DFT results

Crystal, Space group, Case, Theory, Remark, Electron-phonon coupling constant λ, Electrons' mean free path at 300 K [nm]
NbMo, Fd-3m, same cell size and shape as VMo, DFT-PBEsol, -, 0.302, 17.20
NiPdGaAl, F-43m, -, DFT-r2SCAN, -, 0.552, 9.083
NbAl, Cmcm, -, DFT-PBEsol, -, 0.275, 9.923
NbMoB2, Amm2, -, DFT-r2SCAN, -, 0.546, 7.162
ZrHf2C2, Immm, -, DFT-r2SCAN, -, 0.380, 6.440
ZrNb3C4, Pm-3m, -, DFT-PBEsol, -, 0.738, 4.539
HfTi3, P4/mmm, -, DFT-PBEsol, doubtful, 1.621, 1.454
HfZrO, P3m1, +2.4% shear deformation between [0001] and [1-100], DFT-r2SCAN, -, 0.351, 7.830
B19 VPt, -, -, DFT-PBEsol, -, 0.456, 5.054
TiSiTa2C4, P2/m, same cell size and shape as TiAlTa2C4, DFT-PBEsol, -, 0.599, 4.765
NbSiAs, P4/nmm, "-3% biaxial strain in the (110) plane, other dimensions held", DFT-PBEsol, -, 0.175, 14.56
Li2PtIn, F-43m, -, DFT-PBEsol, -, 0.393, 11.21